Simulation summary

Task: estimate the r2SCAN+rVV10 result for a free-standing (001) slab of antipolar orthorhombic (Pbca) ZrO2 with 6 cation layers (Miller indices referred to a 10.1 × 5.3 × 5.1 Å cell, clean surfaces, 2 Y substituting for Zr and 1 O vacancy per 53 Å² cell, dopants in the central layers) (remark: not checked against measurements; the doped film is only metastable).
Answer: mean CN_eff(Y) 6.95, average Y–ligand distance in the first coordination shell 2.292 Å, average net Bader charge per Y atom 2.25 e, shortest Y–Y distance 4.87 Å, shortest Y–vacancy distance d(Y–V_O) 3.28 Å and average change in host bond vectors far from the dopant sites 0.14 Å